crystal; space group; case; functional; remark; result
PbSc2B2O7; R32, No. 155; +1% uniaxial deformation along [0001]; r2SCAN; -; "strain energy per atom 0.309 meV atom⁻¹; uniaxial stress (+ tensile, − compressive) 0.678 GPa"
rhombohedral Bi2Se3; R-3m; +2% biaxial strain in the (0001) plane; LDA; -; "strain energy per atom 5.484 meV atom⁻¹; average in-plane normal stress (+ tensile, − compressive) 1.679 GPa"
NaBaZrBiO6; P4/nmm; -0.5% uniaxial strain along [110]; MACE-MPA-0 (machine-learned potential); -; "strain energy per atom 0.296 meV atom⁻¹; uniaxial stress (+ tensile, − compressive) -1.262 GPa"
Na2CaSnO4; C2/m, No. 12; -1.6% isotropic strain within the (010) plane; LDA; doubtful: it includes the strain energy of another functional's geometry; strain energy per atom -3.418 meV atom⁻¹
Ti3W2Al11; P4mm, No. 99; -0.8% uniaxial deformation along [110]; EAM (force field); -; "strain energy per atom 0.324 meV atom⁻¹; uniaxial stress (+ tensile, − compressive) -0.772 GPa"
HfNbTi2O8; Cmm2, No. 35; [100], [001] shear strain component = +3%; SevenNet-0 (machine-learned potential); -; "strain energy per atom 2.829 meV atom⁻¹; τ_shear 2.602 GPa"
orthorhombic tridymite (SiO2); C222_1, No. 20; -0.75% isotropic strain within the (001) plane; PBEsol; -; "strain energy per atom 0.571 meV atom⁻¹; average in-plane normal stress (+ tensile, − compressive) -0.411 GPa"
TiBiFe2O6; R3; +2% biaxial strain in the (0001) plane; CHGNet 0.3.0 (machine-learned potential); -; "strain energy per atom 6.090 meV atom⁻¹; average in-plane normal stress (+ tensile, − compressive) 4.015 GPa"
TaNbMo2P4; P3m1, No. 156; [1-100], [0001] shear strain component = +3.6%; SevenNet-l3i5 (machine-learned potential); -; "strain energy per atom 8.748 meV atom⁻¹; τ_shear 5.046 GPa"
2H-MoTe2; P63/mmc; -1% uniaxial strain along [11-20]; rev-vdW-DF2; -; "strain energy per atom 0.996 meV atom⁻¹; uniaxial stress (+ tensile, − compressive) -1.214 GPa"
Sc2InN3; C2/m; +2.4% biaxial strain in the (001) plane, other dimensions held; PET-MAD-S 1.6 (machine-learned potential); -; "strain energy per atom 17.97 meV atom⁻¹; average in-plane normal stress (+ tensile, − compressive) 9.543 GPa"
SnSi5; P3m1, No. 156; +1.2% isotropic strain within the (0001) plane; PBEsol; -; "strain energy per atom 3.528 meV atom⁻¹; average in-plane normal stress (+ tensile, − compressive) 2.097 GPa"